{"compound": "BaSnS2", "space_group": "P21/c", "system": "on the r2SCAN+rVV10 structure", "measured": "band gap 2.4 eV (monoclinic)", "method": "G0W0 from r2SCAN", "theoretical band gap [eV]": 2.83}